First-principles data

| formula | system | method | remark | result |
|---|---|---|---|---|
| amorphous SiO₂ surface bearing 4.1 OH groups per nm² | tricarbonyl(trimethylenemethane)ruthenium adsorbed on a full inhibitor layer of (dimethylamino)dimethyl(3,3,3-trifluoropropyl)silane (bound by SiMe2(C2H4CF3)(NMe2) + H* → SiC5H10F3* + C2H7N; 2.1 per nm²), lateral cell area: 1.45 nm² | transition-state theory on rev-vdW-DF2//r2SCAN+rVV10 | not checked against measurements; one patch of a glass that a learned potential made; the slab has a lower form; with estimated vibrations | log10 of the rate constant for non-dissociative desorption in s⁻¹ at 150 °C 12.5 |
| O-bound tris(dimethylamido)molybdenum fragment from the reaction of Mo(NMe2)4 with surface O-H (byproduct HNMe2) on amorphous HfO₂ having 6.7 OH per nm² | H2 adsorbed, lateral cell area: 1.19 nm² | r2SCAN+rVV10 | one patch of a glass that a learned potential made; the precursor's own reaction is doubtful | shortest adsorbate–surface H–Mo distance (H of the adsorbate, Mo of the surface) 3.14 angstrom; q_Bader of the adsorbed molecule -0.01 e |
| clean TiN(100) surface | reaction C4H4N* + H2 → pyrrole + H* at a full inhibitor layer of pyrrole (bound by pyrrole → C4H4N* + ½ H2; 3.9 per nm²), cell footprint 1.78 nm², gas pressure set to 10 Pa | transition-state theory on rev-vdW-DF2//r2SCAN+rVV10 | r2SCAN+rVV10 missed its lab check on layers' densities and losses; a lower path may exist; includes a rearrangement of the surface | Arrhenius activation energy referenced to the adsorbed state at 250 °C 0.88 eV; log10 of the forward rate constant from the adsorbed state (s⁻¹) at 250 °C 4.0 |
| bare Ru(0001) slab | reaction Al(iBu)3 → C12H26Al* + H* (by C-H scission; Al(iBu)3 = triisobutylaluminium) at a full inhibitor layer of butanethiol (bound by BuSH → C4H9S* + ½ H2; 5.7 per nm²), lateral cell area: 1.57 nm² | optB88-vdW//r2SCAN+rVV10 | not checked against measurements; from a constrained structure, not a true saddle; the inhibitors move aside, over an unknown barrier | ΔETS (vs. separated reactants) 3.03 eV; activation energy Ea referenced to the adsorbed state 4.02 eV; transition-state energy difference between the inhibited and uninhibited surfaces (inhibited − uninhibited, each at its best site) 5.10 eV |
| bare W(110) slab | reaction MoO2Cl2 → MoOCl2* + O* at a full inhibitor layer of ethanol (bound by EtOH → C2H5O* + ½ H2; 6.7 per nm²), less one molecule per cell,, cell footprint 1.48 nm², gas pressure set to 10 Pa | transition-state theory on r2SCAN+rVV10 | not checked against measurements; from a constrained structure, not a true saddle; the reference layer relaxed to a lower form; the top may be a constrained point on the way into the layer; the top of the way in, as none of the reaction's own was located; with estimated vibrations | log10 of the reactive sticking coefficient at 400 °C 0.0 |
| bare Cu(111) slab | H2O adsorbed on a full inhibitor layer of CF3COOH (bound by CF3COOH → C2O2F3* + ½ H2; 6.1 per nm²), lateral cell area: 1.48 nm² | transition-state theory on r2SCAN+rVV10 | this method missed its lab check on layers' densities and losses; includes a rearrangement of the surface | Arrhenius E_des for intact molecular desorption at 250 °C 0.85 eV; log10 of the pre-exponential factor for molecular desorption in s⁻¹ at 250 °C 16.8; log10 of the rate constant for non-dissociative desorption in s⁻¹ at 150 °C 6.6; log10 of the rate constant for non-dissociative desorption in s⁻¹ at 250 °C 8.6; log10 of the rate constant for non-dissociative desorption in s⁻¹ at 350 °C 9.9; log10 of the rate constant for non-dissociative desorption in s⁻¹ at 450 °C 10.8 |